compound  symmetry  case  functional  remark  result  measured
SnAuY2  Amm2  -  PBEsol  -  volume per atom 25.1 A^3/atom  -
CrCaRaF7  P21/c  -  r2SCAN+U  -  shear elastic modulus 24 GPa; E 64 GPa  -
CaHgC2O6  R-3  -  r2SCAN with independent particles and HSE06's gap, where absorption reaches 1 per μm  by direct transitions alone, 0.87 eV above the indirect gap  photon energy at which the absorption coefficient reaches 1 μm⁻¹ 4.65 eV  -
Ho2O2(CN2)  P-3m1  -  rev-vdW-DF2  -  volume per atom 13.7 A^3/atom  -
wolframite-type MoNiO4  -  -  r2SCAN+U  -  r2SCAN+U BTE phonon MFP at 50% thermal conductivity accumulation at 300 K 23.8 nm; 4-phonon to total scattering rate ratio τ_4ph⁻¹/τ_tot⁻¹ for heat-carrying modes (phonon BTE, r2SCAN+U, 300 K) 4.3 %  -
In3Se2S2  C2/m  -  r²SCAN  -  ρ 5.60 g cm⁻³; energy relative to competing phases 54 meV atom⁻¹; E_coh 3.26 eV per atom; density of states at the Fermi level 0.17 per eV per atom  -
NiAsO3  P-31m  -  r²SCAN  -  ρ 4.83 g cm⁻³; energy relative to competing phases 86 meV atom⁻¹; E_coh 4.42 eV per atom  -
LaTeF  P63/mmc  -  Boltzmann equation in r2SCAN  -  wave-like tunneling fraction of the lattice thermal conductivity at 300 K calculated with r2SCAN 1.95 %; κL,max/κL,min at 300 K (r2SCAN, BTE) 1.22; smallest eigenvalue of the κL tensor at 300 K (r2SCAN-BTE) 4.34 W/m·K; mean relative phonon linewidth at 300 K (r2SCAN) 1.6 %; κl,avg (300 K, phonon BTE, r2SCAN) 4.66 W/m·K  -
ordered Ti2Ga0.5Al0.5N  P-6m2  -  Boltzmann equation in r2SCAN  without scattering by electrons; metallic, and in good metals electrons carry most of the heat; the lattice part leaves out scattering by electrons, so may be too high  charge-carrier thermal conductivity LσT at 300 K calculated with r²SCAN 32.00 W/m·K; κL,max/κL,min at 300 K (r2SCAN, BTE) 2.47; smallest eigenvalue of the κL tensor at 300 K (r2SCAN-BTE) 10.02 W/m·K; mean phonon thermal conductivity at 300 K calculated with the r2SCAN functional 19.82 W/m·K  -
HfRhSi  Pnma  (201) surface  r²SCAN  -  workfunction 4.11 eV  -
Rh3S8  R-3  -  r²SCAN  -  ΔHf -0.49 eV per atom  -
Hf6O  R-3  -  r²SCAN  -  K0 135 GPa  -
AcSb  Fm-3m  -  r²SCAN  -  net spin moment 0.00 μB/atom  -
Mo2GdLiO8  P2/c  -  r2SCAN+U  -  ρ 5.45 g cm⁻³; energy relative to competing phases 17 meV atom⁻¹  Mo2GdLiO8 (scheelite, I41/a): density 5.25 g/cm³ (single crystal, X-ray)